DFT results

| compound | space group | theory | remark | energy of mixing from ZrC and NbC in the Fm-3m structure [meV/atom] |
|---|---|---|---|---|
| zirconium niobium carbide ZrNb2C3 | Immm | PET-MAD-S 1.6 (machine-learned potential) | - | -7.876 |
| zirconium niobium carbide Zr2NbC3 | Immm | LAK | doubtful: it includes the strain energy of another functional's geometry | -27.61 |